At the r²SCAN level, VCr3B2 (space group Fmm2) shows a volume of 9.5 Å³ per atom.
According to LDA, Nb1 Pd1 Ru1 (space group P6_3/mmc, No. 194) has a volume of 14.8 Å³ per atom.
At the MACE-MPA-0 (machine-learned potential) level, Ag3 O4 Sb1 (space group R3c, No. 161) (remark: doubtful) shows a volume of 16.0 Å³ per atom.
At the LDA level, SrLaCu4Si4 (space group Cmmm) shows a volume of 16.2 Å³ per atom.
According to CAM-B3LYP, F4 O2 Rb2 S1 (space group I4/mmm, No. 139) has a volume of 16.8 Å³ per atom.
At the PET-MAD-S 1.6 (machine-learned potential) level, Pb4 Se5 Sn1 (space group C2/m, No. 12) shows a volume of 29.2 Å³ per atom.
According to GGA-PBEsol, HfTa3P4 (space group Pm-3m) has a volume of 16.1 Å³ per atom.
According to r²SCAN+D3(BJ), ordered Na0.5Li1.5Te (space group P-4m2, No. 115) has a volume of 24.8 Å³ per atom.